Computed values

Ge2TeSe2 [Cc] by DD-RSH-CAM with spin-orbit coupling => computed DD-RSH-CAM direct–fundamental gap difference Eg,dir − Eg 0.26 eV
NaSr2LaTi4O12 [P-42m] by HSE => magnetic moment 0.00 μB/atom
Hg3SeS2 [C2] by HSEsol => computed minimum direct band gap 1.84 eV, volumetric mass density 8.43 g/cm³, decomposition energy (negative if stable) 28 meV atom⁻¹
In3Sr7N2 [Cmmm], wavelength: 555, thickness: 200 by GGA-PBEsol => b* component in CIE L*a*b* color space -1, C*ab 2, solar absorptance αs (flat surface) 55 %, T_vis (daylight, 200 nm thick film) 0.00 %, energy width of the hyperbolic regime 0.20 eV, ΔR between polarizations at 555 nm 19 points
Na3K2SiP3 [Pnma] by HSE06+D3 => computed minimum direct band gap 1.58 eV, volumetric mass density 2.11 g/cm³, decomposition energy (negative if stable) 23 meV atom⁻¹
Zn3Ta2O8 [C2/c] by r²SCAN => shear modulus G 46 GPa, E-modulus 123 GPa
RuMo2Nb3 [Cmmm] by isotropic Eliashberg theory in r2SCAN => Tc (isotropic Migdal–Eliashberg) 0.2 K
La2CaSb2 [I4/mmm] by r2SCAN+rVV10 => shear modulus G 23 GPa, E-modulus 59 GPa
Al4GdNd3O12 [Pm] by Boltzmann equation in the hybrid HSE06 (remark: without scattering by spins) => ratio of maximum to minimum directional lattice thermal conductivity at 300 K from the Boltzmann transport equation with HSE06 1.26, lowest principal lattice thermal conductivity (LTC) at 300 K from an HSE06 phonon BTE calculation 6.27 W/(m·K), directionally averaged HSE06 κL at 300 K 7.2 W/(m·K)
A15 trimolybdenum silicide [Pm-3n] by r²SCAN => shear modulus G 141 GPa, E-modulus 360 GPa; vs experiment: Young's modulus = 304.11 GPa
Hf2Sb3Te [Cm] by r2SCAN+rVV10 => shear modulus G 51 GPa, E-modulus 128 GPa
AlZn2AgS4(001) slab [I-42m] by r²SCAN => specific surface energy 0.63 J/m^2